AuSbCl2I2 [P3m1, trigonal], at 3 GPa; PBE+D4; density of states within about 0.2 eV of the Fermi level: 0.535 states/eV per atom
SnSi3Ge4 [P3m1, trigonal], +3.6% biaxial strain in the (0001) plane, other dimensions held; PBE; energy relative to the unstrained cell: 28.82 meV/atom; mean in-plane stress, positive in tension: 4.970 GPa
BiSbTe3, sheet; PBE; hole mass (harmonic mean over directions): 0.538 m_e
titanium orthosilicate [I-4, tetragonal]; MACE-MPA-0 (machine-learned potential); elastic constant C11: 46.65 GPa; elastic constant C12: -20.12 GPa; elastic constant C13: 9.15 GPa; elastic constant C33: 48.26 GPa; elastic constant C44: 0.03 GPa
Pb2BiNbO6 [Pmm2, orthorhombic]; rev-vdW-DF2; energy of formation: -1.81 eV/atom
YGaO3 [C2/m, monoclinic]; r²SCAN; mean electron mass: 0.41 m_e
TiNbCo3Al3 [R-3m]; r²SCAN; energy of formation: -0.21 eV/atom
MgAl [R-3m, rhombohedral], -3% uniaxial strain along [1-100]; PBEsol; lowest optical phonon at the zone centre (negative if imaginary): 150.7 cm⁻¹
In2B2N3As [Pmm2]; PBE; energy of formation: 0.13 eV/atom
Au2In3Sb [R3m, rhombohedral], +1% biaxial strain in the (0001) plane; PET-OMat-S (machine-learned potential); volume: 25.5 Å³/atom
MnPdPt2Ni4 [Pmm2, orthorhombic]; PBE; density: 12.50 g/cm³; mean distance to the nearest neighbour: 2.600 Å; lattice constant a: 3.718 Å; lattice constant b: 3.735 Å; lattice constant c: 7.524 Å; mean distance from the Pd site to its 12 nearest neighbours: 2.636 Å
LiAu2Sb2 [I4/mmm, tetragonal]; PBE; density of states within about 0.2 eV of the Fermi level: 0.280 states/eV per atom
CdHgS2 [P-4m2, tetragonal], -2.25% biaxial strain in the (001) plane; PBEsol; volume: 24.8 Å³/atom
wurtzite gallium phosphide, -1.5% biaxial strain in the (0001) plane; TASK; mean electron mass: 0.34 m_e; vs experiment: GaP (F-43m): electron mass = 0.25 m_e (n-type, cyclotron mass, B along [100], pulsed-field cyclotron resonance)
Sr2ScTaO6 [P4/mmm]; PBE; energy of formation: -3.15 eV/atom
Ta2Nb2VC5 [Imm2, orthorhombic]; PET-OMat-S (machine-learned potential); lowest optical phonon at the zone centre (negative if imaginary): 90.76 cm⁻¹